{"compound": "β-ZrF4 (-111) surface", "system": "reaction Zr* + 4 F* + Hacac(g) → Zr vacancy + ZrF3(acac)(g) + HF(g) at a top Zr atom (originally bonded to 6 F), 1.80 nm² cell", "method": "rev-vdW-DF2//r²SCAN+rVV10", "remark": "r2SCAN+rVV10 missed its lab check on which materials etch", "overall ΔE per removed atom [eV]": 1.90}